DFT results

Al2In2GaP5 (Pm) | HSE03 (remark: doubtful: it includes the strain energy of another functional's geometry) | energy of mixing from In4GaP5 and Al4GaP5 in the R3m structure 4.353 meV/atom